First-principles data

At the ωB97M-V//ωB97X-D3(BJ) level, the TaF4(OH2) + F⁻ channel of DEA to gaseous TaF5(OH2) (remark: not checked against measurements) shows a thermochemical threshold energy at 0 K of 2.88 eV.